DFT results

We ran DFT-r2SCAN on Mn2Ti6N9 (P-31m) and found that its energy of formation is -1.47 eV per atom.
When Ga2SiS5 (Pc) is calculated with r2SCAN+rVV10, the density is 3.16 g/cm³, the energy above competing phases is 29 meV/atom and the cohesive energy is 4.05 eV/atom.
We ran r2SCAN+rVV10 on NdPd3H4 (Cmm2) (remark: 4f moments left out) and found that its net moment is 0.00 μB per atom.
When a (0 1 0) slab of claudetite (As2O3) (P21/c) is calculated with r2SCAN+rVV10, the surface energy is 0.14 J/m².
We ran r2SCAN+rVV10 on AgGa4SnSb3 (P-43m) and found that its bulk modulus is 57 GPa.
We ran r2SCAN+rVV10 on MgGa2SiAs4 (I-42m) and found that its shear modulus is 39 GPa and its Young's modulus is 99 GPa.
When BaMgVF6 (P21/c) is calculated with r2SCAN+U, the calculated least direct gap is 2.98 eV.
We ran DFT-r2SCAN on the (2-1-13) surface of YIrW3O12 (R-3) and found that its surface energy is 0.66 J/m².
We ran DFT-r2SCAN on BaSrGa2Se5 (Pca21) and found that its net moment is 0.00 μB per atom.
We ran r2SCAN+U+rVV10 on CoSbO3 (P-3) and found that its calculated band gap is 1.98 eV.
We ran DFT-r2SCAN on LaRu2 (P63/mmc) and found that its net moment is 0.00 μB per atom.
We ran G₀W₀@HSE06 with spin-orbit coupling on AgIn2SbTe2 (I-4m2) and found that its inversion energy by G0W0 (negative if inverted) is 0.47 eV, its margin of the class by G0W0 is 0.47 eV and its lasting inversion energy by G0W0 is 0.47 eV.